{"formula": "In₅Ta₆", "sg": "P6₃/mmc", "case": "Pb-for-In substitution (next to 9 Ta), 1 in every 20 substituted", "xc": "GGA-PBE", "substitutional energy [eV]": 0.66}
{"formula": "Ca3BN3", "sg": "P4/mmm", "case": "C substituting for N (next to 1 B), 1 in 12", "xc": "GGA-PBEsol", "substitutional energy [eV]": 3.30}